With r2SCAN+rVV10, we obtain for Pt(MeCp)Me3 adsorbed on fluorinated rutile SnO2(110), with 4.7 terminal F and 4.7 bridging F per nm² (undissociated, 0.78 molecules/nm²) (remark: not checked against measurements; the gap nearly closes, so it's sensitive to the cell and method; depends on the slab's thickness) an adsorption energy (negative if bound) of -1.23 eV.
With LAK with a full core hole on r2SCAN geometries, we obtain for an O atom (neighbours Ga at 1.87 Å (which has 4 O), Ga at 1.89 Å (4 O), Ga at 1.91 Å (4 O)) in amorphous Ga-Zn-O with Ga:Zn = 5:1 (defect-free, melt-quenched sample 6, broadened by 1 eV, energy scale aligned to the experimental peak of ZnO) (remark: such values missed their lab check; a learned potential made the glass) an onset of the O K-edge absorption (where the cross-section reaches 0.25 Mb) of 533.26 eV, a centroid of the O K-edge absorption (over 528 to 548 eV) of 538.67 eV, a peak energy of the O K-edge absorption (1st of 3 peaks) of 535.2 eV, a peak energy of the O K-edge absorption (2nd of 3 peaks) of 537.4 eV and a peak energy of the O K-edge absorption (3rd of 3 peaks) of 542.0 eV.
Calculations on the aqueous cleavage of the B-N bond of B(OH)2-NHBH2 (a cluster model of boron nitride) by water (3 further explicit waters, in pure water, an alternative to the lowest path found, associative path) with ωB97M-V/C-PCM//B3LYP-D4 (remark: this method missed its lab check; a structure keeps a stray imaginary mode) yield a Gibbs energy barrier at 25 °C (largest rise from the reactants or any minimum reached first) of 122.8 kJ/mol.
With ωB97M-V/SMD//B3LYP-D4, we obtain for the breaking of the Si-N bond by HF2⁻(aq) in SiN_x modeled as the cluster SiF3-NHSiH3 (1 M etchant, 2 more waters treated explicitly, associative channel) (remark: this method missed its lab check; a deeper minimum may come first, from which it would be higher; ωB97M-V's Si-N barriers are far below those from measured etch rates) a Gibbs energy barrier at 25 °C (largest rise from the reactants or any minimum reached first) of 30.1 kJ/mol and a log10 of the Eyring rate per bond in s⁻¹ (25 °C, 1 mol/L of etchant) of 7.5.
With PBEsol, we obtain for polar orthorhombic (Pca21) HfO2 with Y on 6.25% of the cation sites and compensating vacancies on 1.56% of the O sites ((001) film at +1% biaxial strain, one quasi-random Hf30Y2O63 cell, lowest unconstrained path found for polarization reversal in 32 formula units) (remark: not checked against measurements; the path passes a structure below both polar states) a switching barrier of 20.7 meV per formula unit.
With r2SCAN, we obtain for a Zn atom (with a share of the trapped electrons; neighbours O at 1.98, 2.03 and 2.04 Å; nearest metal Zn at 2.35 Å; 2.24 Å from the defect) at interstitial H (charge -1; as a hydroxyl; nearest metals Zn at 2.2 Å, In at 2.5 Å, Zn at 2.5 Å, Zn at 2.6 Å and Zn at 2.7 Å) in amorphous In-Zn-O with In:Zn = 1:2 (remark: such values missed their lab check; a learned potential made the glass; it may ionize in a larger cell; metals trap two of the electrons, and in HSE06 such forms are almost never as stable as charge +1; includes a lasting rearrangement of the glass) a quadrupole coupling C_Q of ⁶⁷Zn of -12.0 MHz and a field-gradient asymmetry η of 0.86.
With ωB97M-V//ωB97X-D3(BJ), we obtain for the gas-phase dissociative electron attachment e⁻ + MoO2(NH2)(iPr-amd) → MoO(NH2)(iPr-amd)⁻ + O (iPr-amd: N,N'-diisopropylacetamidinato) (remark: not checked against measurements) a thermochemical threshold energy at 0 K of 5.32 eV.
Calculations on Ga2O3 (monolayer, structure type α-In2Se3) (in a form with sixfold metals and the middle anion off-centre, on its own relaxed lattice) with LDA (remark: not checked against measurements) yield an energy relative to the polar form of 28.41 meV per 5-atom cell.
With harmonic transition-state theory on optB88-vdW//rev-vdW-DF2, we obtain for the splitting of surface-bound SiH2I2 into adsorbed SiHI2 and one hydrogen adatom on the silicon-terminated (112) face of tetragonal MoSi2 precovered with 14.5 fluorine atoms per square nanometer (slab area 1.24 × 10⁻¹⁴ cm² per cell) (remark: the same calculation in rev-vdW-DF2 missed its lab check on clean surfaces' barriers; the layer has a lower arrangement that the search missed; the surface itself rearranges; the layer rearranges into a higher form than its reference, and a lower one may exist; may include a further rebuilding of the surface) a log10 of the reaction probability per collision from the gas (300 °C, if the layer doesn't block it) of -10.8.
With r2SCAN+rVV10 on rev-vdW-DF2 geometries, we obtain for an ordered monolayer of the alkyne C12H5F17 (R-C≡CH → RCC* + ½ H2, R = 1H,1H,2H,2H-perfluorodecyl) on bare (110)-oriented tantalum surface (packing density 3.26 molecules/nm², 1 per supercell) (remark: not checked against measurements) a reaction energy per molecule (from the uncoated surface and the gas, negative if favourable) of -5.22 eV and a work function of the uncoated surface of 4.99 eV.
Calculations on the polar Pca2₁ phase of Hf0.5Zr0.5O2 with 3.12 cat.% Al and H on 1.56% of anion sites (σ = 0, Zr16Hf15AlO63H SQS (one configuration), homogeneous P reversal through P4_2/nmc) with PBEsol (remark: the same calculation in r2SCAN+rVV10 missed its lab check; real films switch at far lower fields) yield an intrinsic coercive field from the path's steepest slope (forward) of 13.1 MV/cm and an intrinsic coercive field from the path's steepest slope (backward) of 10.3 MV/cm.
Calculations on interstitial hydrogen in zinc blende CdTe (in the q = +1 charge state) with r2SCAN yield a Bader charge of Te (one atom 1.7 Å from the defect's centre) of -0.09 e, a Bader charge of Cd (one atom 2.4 Å from the defect's centre) of 0.57 e, a Bader charge of Cd (mean over 3 atoms 3.7 Å from the defect's centre) of 0.59 e, a Bader charge of Te (mean over 3 atoms 3.8 Å from the defect's centre) of -0.58 e, a Bader charge of Te (mean over 6 atoms 4.8 Å from the defect's centre) of -0.59 e and a Bader charge of Cd (one atom 4.9 Å from the defect's centre) of 0.60 e.
With r2SCAN ΔSCF on r2SCAN+rVV10 geometries, we obtain for an In atom (in C2H6In; bonded to 2 C, and to 2 P of the surface) of the adsorbed product of the step InMe3 → InMe2* + Me* on clean InP(110) surface (coverage 0.68 × 10¹⁴ cm⁻²) (remark: its lab check passed, but had no case like this; the product may have lower forms) a core-level In 3d5/2 binding-energy shift (relative to the substrate's own line) of 0.14 eV, an initial-state part of the In 3d5/2 shift (relative to the substrate's own line) of -0.31 eV and a final-state (screening) part of the In 3d5/2 shift (relative to the substrate's own line) of 0.45 eV.
With harmonic transition-state theory on rev-vdW-DF2, we obtain for the decomposition of adsorbed N(CH3)2 to adsorbed CH3NCH2 and adsorbed H on silicon-terminated NbSi2(10-12) with 13.7 preadsorbed silicon atoms per square nanometer (slab area 1.53 × 10⁻¹⁴ cm² per cell) (remark: this method missed its lab check on clean surfaces' barriers; the surface itself rearranges; the layer rearranges into a higher form than its reference, and a lower one may exist; the layer has a lower arrangement that the search missed) a log10 of the forward rate constant in s⁻¹ (200 °C) of 1.0, a log10 of the forward rate constant in s⁻¹ (300 °C) of 3.0 and a log10 of the forward rate constant in s⁻¹ (400 °C) of 4.5.
Calculations on H interstitial inside the layer of free-standing monolayer 1T-HfSe2 with HSE06 yield a most stable charge with Fermi level in mid gap of -1 e, a highest stable charge of 0.00 e and a lowest stable charge of -1 e.
With r2SCAN, we obtain for O on C's site at the threading edge (a-type) dislocation in SiC (P63mc) (4H polytype, Burgers vector 1/3⟨11-20⟩, line along [0001], glide plane (1-100), lowest core structure found, one defect per 10.1 Å of line) a distance from O to its nearest atom (at the core, charge 0) of 1.73 Å, a Löwdin charge of O (at the core, charge 0) of -0.72 e, a distance of its best site from the core's centre (charge 0) of 2.2 Å and an excess Voronoi volume of its best site in the clean core (charge 0) of 17.8 %.
Calculations on a shorted capacitor of polar (Pca21) Hf0.5Zr0.5O2 (111) between Rh(111) electrodes (6 cation planes thick, ordered alloy, fcc Rh strained to fit the film, abrupt single-domain model, polarization counted from cubic fluorite, with 1/2 O removed and 1/2 F added for each outermost cation at its top interface, polarized away from the top interface) with LDA on r2SCAN+rVV10 geometries (remark: not checked against measurements; includes any change in the interface's reconstruction) yield an energy change from the stoichiometric interface (relative to O2 and F2 at 0 K, uncorrected) of -0.25 eV per O replaced.
With r2SCAN+rVV10, we obtain for layered hexagonal (held flat) AlN with Sr on 8.33% of the cation sites and Sn on 8.33% of the cation sites (stress-free, one quasi-random Al40Sr4Sn4N48 cell) an effective coordination number of Al of 4.2, a mean bond length of Al of 1.954 Å, an effective coordination number of Sr of 4.9, a mean bond length of Sr of 2.326 Å, an effective coordination number of Sn of 4.8 and a mean bond length of Sn of 2.097 Å.
Calculations on an antimony-on-silicon substitution complexed with a tin-on-germanium substitution in zinc blende SiGe (an ordered alloy, charge +1, atom: Sn with 3 Si at 2.53 Å and 1 Sb at 2.75 Å, part of the defect) with r2SCAN ΔSCF (remark: such values missed their lab check, which had only other elements; the reference defect: metastable, as the same atoms form a lower defect; one k-point can split like atoms by about 0.3 eV) yield a core-level Sn 3d binding-energy shift (relative to Sn on Ge's site at charge 0) of 0.51 eV, an initial-state part of the Sn 3d shift (relative to Sn on Ge's site at charge 0) of 0.53 eV and a final-state (screening) part of the Sn 3d shift (relative to Sn on Ge's site at charge 0) of -0.02 eV.
Calculations on a neutral Ga atom on Si's site in H-terminated 3C-SiC(001)-(2×1) (slab model with a 1.52 nm² lateral cell) with r2SCAN+rVV10 (remark: this method missed its lab check; a carrier lies partly on the slab's underside) yield a segregation energy from the ninth atomic layer to the top atomic layer (negative if favourable) of -0.70 eV, a segregation energy from the ninth atomic layer to the third atomic layer (between the dimer rows) (negative if favourable) of 0.16 eV, a segregation energy from the ninth atomic layer to the third atomic layer (under a dimer row) (negative if favourable) of -0.04 eV and a segregation energy from the ninth atomic layer to the top atomic layer, with that site's H gone to the gas as ½ H2 (negative if favourable) of -0.83 eV.
With HSE06, we obtain for a zinc-on-aluminum substitution complexed with a zinc-on-aluminum substitution in alpha-Al2O3 (No. 167) (charge -1, spin 1/2, about C1 symmetry, nucleus: Al with 6 O at 1.86 to 1.97 Å, 1.86 Å from the atom with the most spin) (remark: HSE06, which gave the structure, may spread the hole too far; the isotropic part lacks core polarization) an isotropic ²⁷Al hyperfine coupling a of -13.0 MHz and an axial ²⁷Al hyperfine coupling b (A∥ = a + 2b) of 0.68 MHz.
Calculations on the band of the bend of OH bonded to Al (2 modes per cell) at the reacting site after the step O-H* + HfCl4 → O-HfCl3* + HCl on AlN(10-10) surface with each top-layer Al capped by one OH and each top-layer N by one H (computational cell 0.9 nm² in area) with r2SCAN+rVV10 (remark: not checked against measurements; the product may have lower forms) yield an infrared intensity (per cell, field normal to the surface) of 26 km/mol.
Calculations on F on O's site in amorphous In-Ga-Zn oxide (In:Ga:Zn = 2:3:1) (at an O site originally bonded to Ga at 1.87 Å, Ga at 1.93 Å, In at 2.18 Å) with DD-PBE0 (remark: a learned potential made the glass; not checked against measurements; one site in one model) yield a transition level below conduction band (+1/-1) of -0.80 eV.
With optB86b-vdW on r2SCAN geometries, we obtain for a beryllium-on-boron substitution in TaB2 (No. 191) (remark: not checked against measurements) a solution energy (against bulk Be and bulk B) of -0.24 eV.
With r2SCAN ΔSCF on r2SCAN+rVV10 geometries, we obtain for a C atom (in C6H14O3V; bonded to H, O and 2 C; one of 2 alike) of the adsorbed product of the step O-H* + VO(OiPr)3 → O-VO(OiPr)2* + iPrOH on hydroxylated (-111) face of monoclinic-phase HfO2 bearing 2.3 terminal and 2.3 bridging OH groups per square nanometer (coverage 0.76 × 10¹⁴ cm⁻²) (remark: its lab check passed, but had no case like this; the product may have lower forms) a core-level C 1s binding energy (from the vacuum level of the adsorbate-free surface, calibrated to one measured line) of 291.21 eV.
With ωB97X-D3(BJ), we obtain for the RuOF3I + HI → RuOF2I2 + HF TS (protolysis, gas phase) (on the singlet surface) a magnitude of the imaginary frequency of 755 cm-1 and a total Hirshfeld charge on the first reactant's atoms of -0.16 e.
Calculations on Hf at the Σ5 (210)[001] symmetric tilt grain boundary in fcc Rh (one solute atom per 0.81 nm²) with r2SCAN (remark: only its sign was checked against measurements; the host has moments that may be an artifact) yield a Rice-Wang change in the work of separation per solute atom (negative if embrittling) (solute at its most stable site on either fracture surface) of 0.13 eV and a change in the work of separation per area (solute at its most stable site on either fracture surface) of 0.03 J/m².
Calculations on gas-phase silyl group transfer between Mo(CH2CHCH2)4 and Si2H6 producing Mo(CH2CHCH2)3(SiH3) and SiH3CH2CHCH2 with r2SCAN-D4//ωB97X-D3(BJ) (remark: not checked against measurements) yield a reaction enthalpy at 298 K of 11.9 kJ/mol.
Calculations on the aqueous HF + H3PO4 etch step that breaks the Si-N bond of the SiCN model cluster Si(CH3)2(NH2)-NHSiH3 (with 3 extra water molecules treated explicitly, 1 mol L⁻¹ preassembled etchant, via an associative pathway) with r2SCAN-D4/SMD//B3LYP-D4 (remark: this method missed its lab check) yield a Gibbs energy of the reactant complex relative to the separated reactants (25 °C) of -33.7 kJ/mol, a Gibbs energy of the first transition state relative to the separated reactants (Si-F forms and H transfer, 25 °C) of -1.4 kJ/mol, a Gibbs energy of the first intermediate relative to the separated reactants (adduct, 25 °C) of -23.8 kJ/mol, a Gibbs energy of the second intermediate relative to the separated reactants (adduct, 25 °C) of -47.0 kJ/mol and a Gibbs energy of the product complex relative to the separated reactants (25 °C) of -58.2 kJ/mol.
With PBEsol, we obtain for an α-In2Se3-type monolayer of AlGaSSe2 with Se-Al-S-Ga-Se stacking from the bottom (relaxation started from the polar configuration with the tetrahedral metal site below the octahedral one) (remark: not checked against measurements; another form is lower than the polar one) a valence band maximum relative to the vacuum above of -6.215 eV and a conduction band minimum relative to the vacuum above of -4.922 eV.
With harmonic transition-state theory on r2SCAN+rVV10//rev-vdW-DF2, we obtain for the transfer of one fluorine atom from RhF6* to the surface, leaving RhF5*, on Al/Rh-terminated RhAl(110) with Rh preadsorbed at an areal density of 15.8 nm⁻² (slab area 1.01 × 10⁻¹⁴ cm² per cell) (remark: the same calculation in rev-vdW-DF2 missed its lab check on clean surfaces' barriers; the surface itself rearranges; may be too fast, as any rise to the separated fragments isn't counted) a log10 of the reaction probability per collision from the gas (300 °C) of 0.0.
With r2SCAN, we obtain for an In atom (bonded to 5 O; 3.88 Å from the defect) at an O vacancy (charge 0; the missing O was bonded to 4 In; nearest metals In at 1.7 Å, In at 2.1 Å, In at 2.1 Å, In at 2.3 Å and Ga at 3.3 Å) in In-Ga-Zn oxide (amorphous, 3:2:1 metal atomic ratio) (remark: such values missed their lab check, which had only other elements; a learned potential made the glass) a quadrupole coupling C_Q of ¹¹⁵In of 263 MHz and a field-gradient asymmetry η of 0.56.